{"compound": "monoclinic HfO2", "system": "substitutional cobalt impurity at the hafnium site (Co_Hf), charge +1, spin 1, about C1 symmetry, nucleus: Hf with 7 O at 2.03 to 2.24 Å, 3.11 Å from the atom with the most spin", "method": "HSE06", "remark": "hardly checked against measurements for such a metal; a lower, rearranged state exists; the ground state is unsure; the isotropic part lacks core polarization", "principal ¹⁷⁷Hf hyperfine value (smallest in size) [MHz]": 5.45, "principal ¹⁷⁷Hf hyperfine value (middle in size) [MHz]": 5.97, "principal ¹⁷⁷Hf hyperfine value (largest in size) [MHz]": 7.32}
{"compound": "HfZrO4", "space_group": "No. 7", "system": "substitutional nitrogen impurity at the oxygen site (N_O), polar orthorhombic phase, Hf and Zr in alternate (001) planes, charge 0, spin 1/2, on the O site with 2 Hf and 1 Zr at a mean 2.11 Å, about C1 symmetry, nucleus: Hf with 6 O at 2.04 to 2.24 Å and 1 N at 2.18 Å, 2.18 Å from the atom with the most spin", "method": "HSE06", "remark": "this charge is never the stable one; the isotropic part lacks core polarization", "principal ¹⁷⁷Hf hyperfine value (smallest in size) [MHz]": -17.1, "principal ¹⁷⁷Hf hyperfine value (middle in size) [MHz]": -18.2, "principal ¹⁷⁷Hf hyperfine value (largest in size) [MHz]": -19.7}